orthorhombic Ba2MgAs2 (Cmc21, no. 36) by PET-OMat-S (machine-learned potential) -> bulk modulus B0 34 GPa
orthorhombic ZnBe4SeTe4 (Imm2, no. 44) by PET-OMat-S (machine-learned potential) -> bulk modulus B0 56 GPa